| Compound | Symmetry | Case | Theory | Remark | Surface formation energy [J m⁻²] |
|---|---|---|---|---|---|
| Ti$_3$GaC | P4/mbm | (101) surface plane, 11.8 Å thick layer | LDA | doubtful: it includes the strain energy of another functional's geometry | 2.90 |